| Formula | Case | Functional | Remark | Result |
|---|---|---|---|---|
| Rh/Rh(111), single adatom at an A-type step with alternating Rh and Sn edge atoms | - | transition-state theory on r²SCAN+rVV10 with PBEsol's prefactor | this method missed its lab check on barriers; the slab's magnetism may be an artefact; the added element's arrangement is assumed; the prefactor is assumed, and may be tenfold off; only a scale, as the barrier is under 3 kT | rate constant k(400 °C) per path for descent of the step by the exchange mechanism 3.9e+11 s⁻¹ |
| amorphous mixed oxide of indium, gallium and zinc in the atomic proportions 1:4:1 | O atom (bonded to 1 In and 2 Ga; 3.80 Å from the defect) at an O vacancy holding one H (charge +1; as H on metal; the missing O was bonded to 1 In, 1 Ga and 1 Zn; nearest metals Ga at 1.9 Å, In at 2.1 Å, Zn at 2.2 Å, Ga at 3.5 Å and Zn at 3.6 Å) | DFT (r2SCAN) | such values missed their lab check; a learned potential made the glass | ¹⁷O quadrupolar coupling constant C_Q 4.82 MHz; EFG asymmetry parameter η 0.25 |